First-principles data

[r²SCAN molecular dynamics] fluorinated (-111) facet of m-HfO2 carrying 18.3 F per nm², one impact of a neutral 35 eV Ar atom, incident along the normal, aimed at a point 0.1 Å from the middle of the widest gap between the top atoms, on a line that passes 1.73 Å from F 1.0 Å above the top and 1.85 Å from F 0.3 Å above the top, slab at 0 K (remark: not checked against measurements; one trajectory, not a mean): Ar kinetic energy after reflection = 10.91 eV, final-to-initial energy ratio of scattered Ar = 31.2 %, angle of emergence of the backscattered Ar from the normal = 20 deg, lab-frame scattering angle of reflected Ar w.r.t. its incident direction = 160 deg